Computed values

Within optB88-vdW//r2SCAN+rVV10, the reaction HfCl4 → HfCl3* + Cl* at a full inhibitor layer of ethanol (bound by EtOH → C2H5O* + ½ H2; 5.7 per nm²), less one molecule per cell, on bare Ru(0001) (1.57 nm² cell) (remark: not checked against measurements; a higher saddle may lie on the way; an unconfirmed saddle; the inhibitors move aside, over an unknown barrier) is found to have a transition-state energy (relative to the separated reactants) of -2.43 eV and a shift of the transition-state energy by the inhibitor (inhibited less uninhibited surface, each at its best site) of -0.18 eV.
the gas-phase dipolar dissociation e⁻ + SiCl → Si⁺ + Cl⁻ + e⁻ was studied in r2SCAN-D4//ωB97X-D3(BJ) (remark: not checked against measurements), where its thermochemical threshold energy at 0 K equals 9.17 eV.
Within HSE06 (relaxed in HSE06), interstitial O in amorphous In-Ga oxide (In:Ga = 1:1) (at a site where it rests at charge 0 as a peroxide ion, with O bonded to Ga at 1.89 Å, In at 2.21 Å, and O bonded to In at 2.15 Å, Ga at 2.27 Å, In at 2.37 Å) (remark: a learned potential made the glass; not checked against measurements, and a related check on crystals missed; one site in one model) is found to have a transition level below conduction band (0/-1) of 0.83 eV, a transition level below conduction band (-1/-2) of 1.12 eV, a transition level above valence band (0/-2) of 1.63 eV, a transition level above valence band (0/-1) of 1.78 eV and a transition level above valence band (-1/-2) of 1.49 eV.
Within a mean-field microkinetic model on r2SCAN+rVV10//rev-vdW-DF2 (worse than guessing on published processes), thermal ALD of Al3Ta on Al-terminated Al3Ta(110) from Ta((CH3)3CN)(N(CH3)2)3, then AlI3, then H2 (doses: 10 Pa for 2 s then 100 Pa for 10 s then 100 Pa for 10 s, with 5 s purges) (remark: this model missed its lab check; growth from the precursor alone may be false; the model has no sink for the precursor's carbon, so any that stays limits growth; some by-products' volatility is assumed; saturation is unsure, as dense layers rebuild the surface; no growth of Al3Ta, with solid TaC favoured; that may be false, as this functional puts deposition too far uphill; not yet steady) is found to have a net Al growth per cycle (400 °C) of 0.046 atoms/nm² and a net Ta growth per cycle (400 °C) of 0.062 atoms/nm².
O interstitial in a stack of monoclinic HfO2(010) between two W(110) electrodes (1.7 Å from the electrode's outer plane at interface 1, 9.4×10¹³ per cm²) was studied in r²SCAN (remark: one site in one model), where its number of Bader electrons that the electrode gains from the defect equals -0.96, its length of the O atom's shortest bond, to Hf equals 2.08 Å and its Bader charge of the O atom equals -1.33 e.
The reaction [C6H6N]* + Ru(EtCp)2 → EtCp* + [C6H6N]Ru(EtCp) (Ru(EtCp)2 = bis(ethylcyclopentadienyl)ruthenium) at a full inhibitor layer of aniline (bound by aniline + OH* → C6H6N* + H2O; 4.2 per nm²) on amorphous HfO2 surface bearing 6.7 OH groups per nm² (1.19 nm² cell, gas at 10 Pa) was studied in transition-state theory on HSE06-D3(BJ)//r2SCAN+rVV10 (remark: not checked against measurements; from a constrained structure, not a true saddle; one patch of a glass that a learned potential made; the final products' energy is unknown; with estimated vibrations), where its log10 of the net rate per site in s⁻¹, ignoring competing reactions (150 °C) equals -64.9, its log10 of the net rate per site in s⁻¹, ignoring competing reactions (250 °C) equals -52.9 and its log10 of the net rate per site in s⁻¹, ignoring competing reactions (350 °C) equals -44.7.
MoO2Cl2 adsorbed on a full inhibitor layer of (dimethylamino)trimethylsilane (bound by SiMe3(NMe2) → SiC3H9* + C2H6N*; 1.3 per nm²) on bare C54-TiSi2(001) (1.57 nm² cell) was studied in transition-state theory on rev-vdW-DF2//r2SCAN+rVV10 (remark: not checked against measurements; the slab has a lower form; with estimated vibrations), where its Arrhenius activation energy of molecular desorption (400 °C) equals 4.46 eV, its log10 of the rate constant of molecular desorption in s⁻¹ (250 °C) equals -23.7, its log10 of the rate constant of molecular desorption in s⁻¹ (400 °C) equals -14.1 and its log10 of the rate constant of molecular desorption in s⁻¹ (550 °C) equals -8.1.
An O atom (in C8H11O2Si; bonded to C and Si; accepting an H bond from O; one of 2 alike) of the adsorbed product of the step O-H* + SiPh(OMe)3 → O-SiPh(OMe)2* + MeOH on (0001)-oriented α-Al2O3 with its surface hydroxylated to 15.3 bridging OH per nm² (coverage 0.73 per nm²) was studied in HSE06 ΔSCF on r2SCAN+rVV10 geometries (remark: not checked against measurements; the product may have lower forms), where its core-level O 1s binding-energy shift (relative to O bonded to C and Si in gaseous SiPh(OMe)3) equals -0.91 eV.
An N atom (bonded to C and N, and to Ti of the surface) of intact adsorbed 1,2,4-triazole on bare TiN(100) (coverage 0.86 per nm²) was studied in r2SCAN ΔSCF on r2SCAN+rVV10 geometries (remark: not checked against measurements), where its core-level N 1s binding-energy shift (relative to N bonded to C and N in gaseous triazole, after adding the adsorbate-free surface's work function) equals -2.65 eV, its initial-state part of the N 1s shift (relative to N bonded to C and N in gaseous triazole, after adding the adsorbate-free surface's work function) equals 0.88 eV and its final-state (screening) part of the N 1s shift (relative to N bonded to C and N in gaseous triazole, after adding the adsorbate-free surface's work function) equals -3.53 eV.
Within r2SCAN+rVV10, the reaction Si-C + NH3 → Si-NH2 + H-C of one molecule with one Si-C bond in hydrogenated amorphous silicon carbonitride (SiCN:H) with 21% H (modelled as Si46N32C26H28) (at one 1.92 Å bond picked for a low transition state, with the attacked Si bonded to 1 H, 1 N and 2 C, and the leaving C to 1 H and 3 Si at angles of 97°, 112° and 133° to the bond, in the product) (remark: the glass is a bond-switching model) is found to have a Bader charge of the attacked Si of 2.93 e, a Bader charge of the leaving C of -1.48 e, a Bader charge of the molecule's N of -1.64 e and a Bader charge of the transferred H of 0.08 e.
the CH2CH(CH2)O/Rh(211) adsorption system was studied in rev-vdW-DF2 (remark: this method missed its lab check), where its formation energy (against CH4(g), H2O(g) and H2(g)) equals 2.74 eV.
Within DLPNO-CCSD(T)/CBS//B3LYP-D4 plus ωB97M-V/SMD solvation, HF-promoted aqueous Si–F hydrolysis in SiH2(SiH3)–F (a model cluster for Si after halogen etching) (3 further explicit waters, etchant at 1 mol/L, associative path) (remark: this method missed its lab check; the change with temperature is unreliable) is found to have a log10 of the Eyring rate per bond in s⁻¹ (80 °C, 1 mol/L of etchant) of 0.7.
Within transition-state theory on r2SCAN+rVV10, the reaction O-H* + MoF6 → O-MoF5* + HF at a full inhibitor layer of acetic acid (bound by AcOH + OH* → C2H3O2* + H2O; 3.4 per nm²) on amorphous SiO2 with 4.1 OH per nm² (1.45 nm² cell, gas at 10 Pa) (remark: not checked against measurements; one patch of a glass that a learned potential made; the slab has a lower form; with estimated vibrations) is found to have a log10 of the prefactor of the reaction from the adsorbed state in s⁻¹ (400 °C) of 13.2 and a log10 of the rate constant of the reaction from the adsorbed state in s⁻¹ (400 °C) of -2.1.
Within r²SCAN, an O atom (bonded to 1 In, 2 Ga and 1 Zn; to 1 In, 1 Ga and 1 Zn without the defect; 3.43 Å from the defect) at an O vacancy (charge +2; the missing O was bonded to 3 In; nearest metals In at 2.2 Å, In at 2.3 Å, In at 2.4 Å, Zn at 2.8 Å and Ga at 3.4 Å) in a-InGaZnO4 cooled at a rate of 3 × 10¹² K/s (remark: such values missed their lab check; a learned potential made the glass; includes a lasting rearrangement of the glass) is found to have a quadrupole coupling C_Q of ¹⁷O of 3.05 MHz and a field-gradient asymmetry η of 0.73.
Within r2SCAN+rVV10, a SrHfO3-based perovskite alloy with 1 Nb on the Hf sublattice and 1 N on the O sublattice per 8 formula units (lowest arrangement found, stress-free, space group P1, pseudocubic axes a ≤ b ≤ c) (remark: not checked against measurements; the cell is polar, so this may be a frozen ferroelectric's response; includes local shifts around the defects) is found to have an ionic polarization from formal charges of 4.6 μC/cm².
Within optB88-vdW//rev-vdW-DF2, the reaction CuCl* + Zn* → ZnCl* + Cu* on Cu(111) (remark: this method puts whole depositions too far uphill) is found to have a reaction energy (each species adsorbed separately) of -0.10 eV.